DFT results

a regular As-As bond with added F near the interface of Al2O3 on As-terminated GaAs(001) (1.0 Å into the GaAs from interface 1, the upper As-terminated (001) face of GaAs against Al2O3) was studied in DFT-HSE06 (remark: one site in one model; the passivant doesn't stay bonded at the defect; the defect moves or rebonds away from this site; includes a wider rearrangement of the stack; not checked against measurements), where its F binding energy (positive if bound) relative to interstitial F 8.9 Å into GaAs, Fermi level at the GaAs VBM equals 2.07 eV, its fluorine binding energy (> 0 if bound) relative to the interstitial 8.9 Å within GaAs, E_F at mid-gap of GaAs equals 2.41 eV and its fluorine binding energy (> 0 if bound) relative to the interstitial 8.9 Å within GaAs, E_F at the CBM of GaAs equals 2.41 eV.
Within DD-r²SCAN, the H interstitial (H_i) in zinc-blende aluminum arsenide (total magnetic moment 1 μB for q = 0 and 0 μB for q = -1) (remark: one charge is never the lowest (negative U)) is found to have an offset ΔQ of the potential energy curve minima for charge states 0 and -1 of 3.79 amu^½ Å and a max. atomic displacement, 0/-1 of 0.44 angstrom.
Within HISS, oxygen vacancy (V_O) in the vicinity of the SiO2/Ge(001) interface (0.7 Å from interface 2 in a-SiO2, coordinated by 1 Ge and 1 Si) (remark: one site in one model; the same calculation in HSE06 missed its lab check) is found to have an effective electron correlation energy, U_eff, of the defect in charge state +1 of -1.30 eV.
the aqueous cleavage of the Si-O bond of SiH2(GeH3)-OH (a cluster model of SiGe) by acid hydrolysis with H3O⁺ (3 further explicit waters, etchant at 1 mol/L, associative path) was studied in ωB97M-V/C-PCM//B3LYP-D4 (remark: this method missed its lab check; the change with temperature is unreliable; probably too high, as the hydronium must stay beside the bond), where its log10(k_Eyring/s⁻¹) per bond at 80 °C with 1 mol/L etchant equals 4.6 and its log10(k_Eyring/s⁻¹) per bond at 160 °C with 1 mol/L etchant equals 4.6.
Within r²SCAN+rVV10, the Ar interstitial (Ar_i) in monoclinic arsenic triselenide (space group P2_1/c, #14) is found to have a d_min(Ar–Se), q = 0 of 3.01 angstrom and a d_min(Ar–As), q = -2 of 2.89 angstrom.
NiHCl(a) → NiCl(a) + H(a) on the Al-terminated (100) face of NiAl was studied in rev-vdW-DF2 (remark: this method missed its lab check), where its E_a from the adsorbed reactant equals 0.63 eV.
Ca migration by the vacancy mechanism in MoN (space group Pnma) (on Mo's site, paired with a vacancy of Mo, axes b < c < a) was studied in DFT-r2SCAN (remark: a structure wasn't relaxed in its final electronic state), where its q_Bader(Ca) at the transition state equals 1.35 e, its magnetic moment of Ca at the transition state equals 0.02 μB, its defect relaxation volume in the saddle-point configuration equals 5.0 Å³, its minimum Ca-N distance at the transition state equals 2.25 angstrom and its minimum Ca-Mo distance at the transition state equals 2.81 angstrom.
Within ωB97M-V//ωB97X-D3(BJ), the gas-phase dissociation VEt3(OH)⁻ → VEt3 + OH⁻ (remark: not checked against measurements) is found to have a 0 K dissociation energy of 4.02 eV.